Simulation summary

According to r²SCAN, Na2PtTeO6 (space group P-31c) (at a temperature of 600 K) has a phononic part of the thermal conductivity of 4.1 W/m-K, a kL (no isotope scattering) of 4.1 W/m-K, a lattice thermal conductivity κL for 100 nm grains of 3.4 W/m-K, a lattice thermal diffusivity of 1.3 mm²/s, a CV of 3.05 MJ/(m³ K) and a specific-heat-weighted anharmonic phonon linewidth in percent of frequency of 2.7.
At the r2SCAN+U level, V2MoSiO6 (space group P1) (at a temperature of 300 K) shows a phononic part of the thermal conductivity of 13 W/m-K, a kL (no isotope scattering) of 13 W/m-K, a lattice thermal conductivity κL for 100 nm grains of 7.6 W/m-K, a lattice thermal diffusivity of 4.5 mm²/s, a CV of 2.93 MJ/(m³ K) and a specific-heat-weighted anharmonic phonon linewidth in percent of frequency of 1.4.